compound, symmetry, system, method, result, observed
ZnPbS2, #186, -, rev-vdW-DF2, cell length a 3.892 Å; lattice parameter c 14.70 Å, -
ordered Sn0.125Si0.375Ge0.5, #156, "Bi_Sn defect, sublattice concentration 1/4", DFT-PBE, cell length a 4.068 Å; lattice parameter c 13.45 Å; average nearest-neighbor distance at the 4-coordinate dopant site 2.721 Å; change in average atomic volume 0.942 %, -
GeSe, -, "C_Ge defect in a sheet, at an equibiaxial in-plane strain of +0.75%, 1 of every 16 replaced", DFT (LDA), cell length a 3.745 Å; lattice constant b 10.16 Å; z_max − z_min of the atomic positions 3.224 Å; average nearest-neighbor distance at the 3-coordinate dopant site 1.987 Å; areal strain based on area per atom 0.000 %, -
NbTa2N3, #174, "Zr_Ta defect (3-fold site), 16.7% Zr substitution", DFT-PBE, cell length a 5.252 Å; lattice parameter c 2.932 Å; average nearest-neighbor distance at the 3-coordinate dopant site 2.110 Å; change in average atomic volume 1.029 %, -
SnHfSe4, #12, -, PBE+D3(BJ), cell length a 13.64 Å; lattice constant b 3.758 Å; lattice parameter c 6.665 Å; ρ 6.754 g cm⁻³; ⟨d_NN⟩ 2.690 Å; angle β between the conventional lattice vectors a and c 118.0 degrees, -
TiS2, #164, -, PBE+D3(BJ), cell length a 3.360 Å; lattice parameter c 5.499 Å; ρ 3.459 g cm⁻³; ⟨d_NN⟩ 2.410 Å; average spacing between neighboring layers 5.499 Å, "a = 3.408, c = 5.701 Å (CdI2 type), density 3.22 g/cm³ (293 K)"
CoLaSi, #129, -, DFT-PBEsol, cell length a 3.994 Å; lattice parameter c 7.178 Å; ρ 6.552 g cm⁻³; ⟨d_NN⟩ 2.540 Å; minimum interatomic distance 2.304 Å, "a = 4.069, c = 7.18 Å (PbFCl type)"
MoW2Si6, #12, -, DFT-r2SCAN, cell length a 8.443 Å; lattice constant b 3.206 Å; lattice parameter c 9.632 Å; ρ 8.706 g cm⁻³; ⟨d_NN⟩ 2.587 Å; angle β between the conventional lattice vectors a and c 112.3 degrees, -